Within HSE06 on r²SCAN geometries, an O atom (bonded to 1 Ga and 2 Zn; 2.62 Å from the defect) at interstitial H (charge +1; as a hydroxyl; nearest metals Ga at 2.4 Å, Ga at 2.6 Å, Zn at 2.6 Å, Ga at 2.6 Å and Zn at 3.2 Å) in Ga-Zn-O in the amorphous phase (Ga:Zn at. ratio 2:1) (remark: such values missed their lab check; a learned potential made the glass; the sign means little, as η is near 1) is found to have a C_Q(¹⁷O) of -3.33 MHz.
Within DFT-r2SCAN, an O atom (bonded to 4 In; 3.98 Å from the defect) at interstitial H (charge +1; as a hydroxyl; nearest metals In at 2.3 Å, In at 2.5 Å, In at 2.8 Å, In at 2.8 Å and In at 2.8 Å) in In-Ga-O in the amorphous phase (In:Ga at. ratio 2:1) (remark: such values missed their lab check; a learned potential made the glass) is found to have a C_Q(¹⁷O) of 1.21 MHz and a quadrupolar asymmetry parameter ηQ of 0.41.
An O atom (bonded to 3 Ga; 3.18 Å from the defect) at interstitial H (charge -1; as H on metal; nearest metals Ga at 1.5 Å, In at 2.5 Å, Ga at 2.8 Å, Ga at 2.9 Å and Ga at 3.2 Å) in In-Ga-O in the amorphous phase (In:Ga at. ratio 1:5) was studied in LAK on r²SCAN geometries (remark: such values missed their lab check; a learned potential made the glass; usually not the lowest form at this charge), where its C_Q(¹⁷O) equals 4.88 MHz.
An O atom (bonded to 1 In and 2 Ga at 1.81 to 2.09 Å) in a-In–Ga–Zn–O with cation ratio In:Ga:Zn = 1:4:1 (pristine structure from quench run 5) was studied in DFT-r2SCAN (remark: such values missed their lab check; a learned potential made the glass), where its C_Q(¹⁷O) equals 5.17 MHz and its quadrupolar asymmetry parameter ηQ equals 0.12.
An O atom (bonded to 2 In and 2 Zn; 3.78 Å from the defect) at two interstitial H from a split H2 (charge 0; as one H on metal and a hydroxyl; the metals nearest to either H are Zn at 1.6 Å, Zn at 2.4 Å, Zn at 2.5 Å, In at 2.6 Å and In at 2.7 Å) in In-Zn-O in the amorphous phase (In:Zn at. ratio 1:5) was studied in LAK on r²SCAN geometries (remark: such values missed their lab check; a learned potential made the glass; includes a lasting rearrangement of the glass), where its C_Q(¹⁷O) equals 1.58 MHz.
Within LAK on r²SCAN geometries, an O atom (bonded to 1 In and 2 Zn; to 2 In and 2 Zn without the defect; 1.78 Å from the defect) at an O vacancy holding two H (charge +2; as one H on metal and a hydroxyl; the missing O was bonded to 2 In and 1 Zn; nearest metals Zn at 1.9 Å, In at 2.0 Å, In at 2.0 Å, In at 3.2 Å and Zn at 3.9 Å) in In-Zn-O in the amorphous phase (In:Zn at. ratio 1:2) (remark: such values missed their lab check; a learned potential made the glass) is found to have a C_Q(¹⁷O) of 4.32 MHz.
Within HSE06 on r²SCAN geometries, an O atom (bonded to 1 In and 2 Ga; 2.96 Å from the defect) at an O vacancy (charge +2; the missing O was bonded to 1 In and 2 Ga; nearest metals Ga at 2.0 Å, Ga at 2.1 Å, In at 2.2 Å, Ga at 3.3 Å and Ga at 3.5 Å) in In-Ga-O in the amorphous phase (In:Ga at. ratio 1:2) (remark: such values missed their lab check; a learned potential made the glass) is found to have a C_Q(¹⁷O) of 5.53 MHz.
An O atom (bonded to 3 In and 1 Ga; 3.40 Å from the defect) at an O vacancy with one H 2.9 Å away (charge -1; as H on metal; the missing O was bonded to 3 In; the metals nearest to the vacant site are In at 1.9 Å, In at 1.9 Å, In at 2.0 Å, Zn at 2.9 Å and Ga at 3.5 Å) in amorphous InGaZnO4 generated with a cooling rate of 3 K/ps was studied in LAK on r²SCAN geometries (remark: such values missed their lab check; a learned potential made the glass; metals trap two of the electrons, and in HSE06 such forms are almost never as stable as charge +1; includes a lasting rearrangement of the glass), where its C_Q(¹⁷O) equals -2.36 MHz.